- Sc2Al (space group P63/mmc), randomly placed Al atoms on Sc sites, 5.9 per 100 lattice sites, or 9% of the Sc sites: GGA-PBEsol typical distance from Al to the nearest Al 3.17 Å, typical distance from Al to the nearest Sc 2.79 Å, typical distance from Sc to the nearest Sc 3.08 Å
- hexagonal Al3 Zr4 (space group No. 191), site-exchange disorder, S_LRO = 0.01, versus 1 for the ordered crystal and 0 for random site occupancy: GGA-PBEsol (remark: the lattice partly rebuilt itself on relaxing; a cell changed shape, which a film might not allow) typical distance from Al to the nearest Al 2.65 Å, typical distance from Al to the nearest Zr 2.81 Å, typical distance from Zr to the nearest Zr 2.93 Å